Simulation summary

Te4Se5 in No. 1; SevenNet-l3i5+D3(BJ) (machine-learned potential); heat of formation: -0.02 eV per atom
SnGeSi6O16 in Immm; rigid-ion Morse (force field); highest Γ-point phonon frequency of the simulation cell: 1032 cm⁻¹; excess enthalpy over a mechanical mixture of Cmmm GeSi3O8 and Cmmm SnSi3O8: 5.238 meV/atom
GaSbTe3 in No. 160, 2D sheet, 2 ML; LDA (remark: doubtful); work function Φ: 4.81 eV
kappa-Fe3AlC in No. 221; SevenNet-l3i5 (machine-learned potential); cell volume per atom: 10.6 Å³/atom
ZnIn2S4, neutral In-on-Zn antisite in a sheet, 28-atom cell; LDA (remark: doubtful); work function Φ: 5.78 eV
rock salt nickel oxide(001) surface, film 6.3 angstroms in thickness; PBE (remark: not the ground state; doubtful); net magnetic moment μ: 0.77 μ_B/atom
TiAl2, (001) slab, about 12 Å thick, with silicon in place of the outermost aluminum; PBEsol; density of states at the Fermi level: 0.557 states/eV per atom
GeSSe, neutral Se-on-S antisite in a sheet, 48-atom cell, from the pure elements; PBE; formation energy: 0.04 eV